With DFT (r2SCAN), we obtain for tetragonal IrIn$_2$ (I4/mcm) a formation energy of -0.23 eV atom⁻¹. With optB88-vdW, we obtain for Zr2Sn (P63/mmc) a formation energy of -0.48 eV atom⁻¹.